Calculated properties

Q: What does GGA-PBEsol give for Mg₃V₂O₈ (magnesium vanadium oxide) (space group Cmce) (uniaxial strain ε = +3.6% along [001])?
A: The static relative permittivity is 10.0.
Experiment gives unstrained Mg3V2O8 (Cmce) a static permittivity of 9.4 (ceramic, microwave frequency).

Q: What does GGA-PBEsol give for Rb₂InBiBr₅Cl (space group P1) (remark: doubtful)?
A: The static relative permittivity is 16.1.